First-principles data

With r2SCAN, we obtain for the (1 1 0) facet of Mn-Co-Ga compound MnCoGa (I4mm) (MnCoGa termination above MnCoGa) a direction-averaged surface stress (tensile positive) of 2.7 N/m. With r2SCAN, we obtain for the (110) surface of TiNb5Ir2 (P-4m2) (ending in half a plane of TiNb over 2 Nb) a direction-averaged surface stress (tensile positive) of 2.3 N/m. Calculations on the (10-10) facet of Ce-Ga compound CeGa2 (P6/mmm) (Ga termination above Ce) with r2SCAN yield a direction-averaged surface stress (tensile positive) of 1.6 N/m. Calculations on the (001) surface of Ba2InO3F (P4/nmm) (ending in F over Ba) with r2SCAN yield a direction-averaged surface stress (tensile positive) of 0.6 N/m.